Compound & Space group & System & Theory & Remark & Result \\
\hline
PtRu5 & P-6m2, No. 187 & +0.75% biaxial strain in the (0001) plane & r2SCAN meta-GGA & - & D(E) averaged from about 0.2 eV below to about 0.2 eV above E_F 0.912 states/eV per atom; strain energy E_s 2.871 meV atom⁻¹; mean in-plane normal stress in the tension-positive convention 4.624 GPa \\
In3Ni2 & P-3m1, No. 164 & +1.5% biaxial strain in the (11-20) plane & r2SCAN meta-GGA & - & D(E) averaged from about 0.2 eV below to about 0.2 eV above E_F 0.306 states/eV per atom \\
Co5AgCu2 & Pm & +1.6% biaxial strain in the (100) plane & DFT (PBE) & - & D(E) averaged from about 0.2 eV below to about 0.2 eV above E_F 1.048 states/eV per atom; spin polarization ratio near the Fermi energy -72.61 %; largest local magnetic moment (spin contribution) 1.734 μ_B; strain energy E_s 4.755 meV atom⁻¹; mean in-plane normal stress in the tension-positive convention 3.858 GPa \\
AuSbSn2 & P-3m1, No. 164 & - & DFT (PBE) & - & D(E) averaged from about 0.2 eV below to about 0.2 eV above E_F 0.476 states/eV per atom \\
RuCoNiSi6 & I4mm & at 4.5 GPa & rVV10 & - & D(E) averaged from about 0.2 eV below to about 0.2 eV above E_F 0.368 states/eV per atom \\
MoTaSe3Te & P3m1, No. 156 & - & LDA (VWN) & - & D(E) averaged from about 0.2 eV below to about 0.2 eV above E_F 0.594 states/eV per atom \\
AuNi3Sn4 & P2/m & - & DFT (PBE) & - & D(E) averaged from about 0.2 eV below to about 0.2 eV above E_F 0.498 states/eV per atom \\
Al3Ru3Ta2 & Pmmm, No. 47 & on the lattice of Ta2Ru3Co3 & PBE+rVV10L & - & D(E) averaged from about 0.2 eV below to about 0.2 eV above E_F 0.701 states/eV per atom \\
AlB3N2As2 & P3m1 & - & DFT-LDA & - & D(E) averaged from about 0.2 eV below to about 0.2 eV above E_F 0.218 states/eV per atom \\
ZrMoS4 & Cmmm, No. 65 & - & GFN1-xTB (tight binding) & doubtful: it relaxed to a cell whose proportions differ from the given one's by over 8% & D(E) averaged from about 0.2 eV below to about 0.2 eV above E_F 1.356 states/eV per atom \\
MoPtSe3Te & P3m1, No. 156 & - & DFT (PBE) & - & D(E) averaged from about 0.2 eV below to about 0.2 eV above E_F 0.434 states/eV per atom \\
CsCl-type AlNi & - & at 8 GPa & DFT (PBEsol) & - & D(E) averaged from about 0.2 eV below to about 0.2 eV above E_F 0.391 states/eV per atom; average Fermi velocity 7.640 10⁵ m/s; unscreened plasma energy averaged over polarisation directions 7.433 eV; bulk resistivity × MFP, directional mean 7.073 10⁻¹⁶ Ω m² \\